Computed values

When the antipolar Pbca phase of ZrO2 with La substituted on 6.25% of the cation sites and 1.56% of the O sites vacant for charge compensation (clamped to the polar phase's (001) plane at +1% biaxial strain, in its own lowest orientation, one quasi-random Zr30La2O63 cell) is calculated with HSE06 on r2SCAN+rVV10 geometries (remark: not checked against measurements), the relative energy (polar Pca2_1 film = 0) is -1.2 meV per formula unit.

When an O atom (neighbours Ga at 1.83 Å (which has 4 O), Ga at 1.88 Å (4 O), Ga at 1.92 Å (4 O); 2.42 Å from the defect) at an O vacancy (charge +2; the missing O was bonded to 3 Ga; nearest metals Ga at 2.2 Å, Ga at 2.6 Å, Ga at 2.9 Å, Ga at 3.1 Å and Ga at 3.1 Å) in amorphous In-Ga oxide (In:Ga = 1:5) is calculated with r2SCAN with half a core hole (remark: such values missed their lab check; a learned potential made the glass), the O K-edge XANES onset shift (same atom, with defect minus without) is 0.15 eV and the O K-edge absorption centroid shift relative to the same atom without the defect is 0.04 eV.

We ran ωB97M-V/SMD//B3LYP-D4 on the reaction of Si(OH)3(Si(GeH3)2(SiH3)) with HF in water to yield SiF(OH)3 and SiH(GeH3)2(SiH3) (undissociated molecules at 1 mol/L in pure water, no explicit solvent) (remark: checked against only a few measurements; the continuum hydrates HF too weakly) and found that its reaction Gibbs energy Δ_rG at 25 °C is -148.7 kJ/mol and its reaction energy (electronic, no ZPE or thermal corrections) is -132.9 kJ/mol.

We ran DD-PBE0 on HSE06 geometries on Sc on Mg's site next to a vacancy of Mg in MgO (Fm-3m) (charge +2, spin 3/2, about C2v symmetry) and found that its total magnesium spin population is -0.05 electrons, its total oxygen spin population is 3.06 electrons and its total scandium spin population is 0.00 electrons.

When the reaction O-H* + InMe3 → O-InMe2* + CH4 (first ligand exchange) on dried amorphous SiO2, with strained, exposed Si and 1.4 free OH per nm² (1.45 nm² cell) is calculated with transition-state theory on r2SCAN+rVV10 (remark: this method missed its lab check on barriers; one patch of a glass that a learned potential made), the log10 reaction rate (s⁻¹ per free site, from the gas, 1 Torr, 300 °C) is 4.0 and the log10 reaction rate (s⁻¹ per free site, from the gas, 1 Torr, 400 °C) is 3.5.

When a Si atom (in C4H13N2Si; bonded to H and 2 N, and to Si of the surface) of the adsorbed product of the step Si-H* + SiH(NMe2)3 → Si-SiH(NMe2)2* + HNMe2 on H/Si0.5Ge0.5(100)-(2×1) with two H per dimer, one on each atom (coverage 0.82 per nm²) is calculated with HSE06 ΔSCF on r2SCAN+rVV10 geometries (remark: not checked against measurements; one random arrangement of the alloy; the product may have lower forms), the shift in Si 2p3/2 binding energy relative to Si bonded to H and 3 N in SiH(NMe2)3 gas is -1.23 eV.

When the Li–Mn complex (Li_Ga–Mn_Ga) in alpha-gallium mononitride (charge -2, spin 2, about Cs symmetry, nucleus: Ga with 4 N at 1.91 to 1.95 Å, 3.22 Å from the atom with the most spin) is calculated with r2SCAN on HSE06 geometries (remark: the isotropic part lacks core polarization; in a test radical the isotropic part was over 25% off the all-electron value), the A_iso(⁶⁹Ga) is 15.2 MHz and the b(⁶⁹Ga) (axial hf term, A∥ = a + 2b) is 0.85 MHz.

We ran PBEsol on HSE06 geometries on Mn on the Si site in sinoite (disilicon dinitride oxide) (charge +1, spin 1, about C1 symmetry, nucleus: Si with 1 O at 1.61 Å and 3 N at 1.71 to 1.77 Å, 3.07 Å from the atom with the most spin, mean of 2 alike) and found that its local spin population from Voronoi analysis is 0.012 electrons.